DFT results

compound & system & method & remark & effective CN in cation plane 1, counted from the surface toward which the polarization points & effective CN in cation plane 2, counted from the surface toward which the polarization points & effective CN in cation plane 3, counted from the surface toward which the polarization points & effective CN in cation plane 4, counted from the surface toward which the polarization points & effective CN in cation plane 5, counted from the surface toward which the polarization points & effective CN in cation plane 6, counted from the surface toward which the polarization points \\
\hline
free-standing (011) slab of polar orthorhombic (Pca21) Hf0.5Zr0.5O2 with 8 cation layers & polarization along c, Hf and Zr on alternating planes, (1×2) surface cell of 75 Å² with 1 extra F⁻ on the positive side and 1 F on O sites on the negative side & r2SCAN+rVV10 & not checked against measurements & 5.7 & 6.5 & 6.4 & 6.6 & 6.4 & 6.3 \\
free-standing (101) slab of polar orthorhombic (Pca21) HfO2 with 12 cation layers & polar axis [001], no adsorbates & r2SCAN+rVV10 & not checked against measurements; it may have no barrier to the lower form; only metastable & 5.3 & 6.6 & 6.7 & 6.6 & 6.6 & 6.5 \\